Mn3ICl7 (Cm); r²SCAN+U+rVV10; Mn–Cl nearest-neighbor distance 2.29 Å; Mn–I nearest-neighbor distance 2.80 Å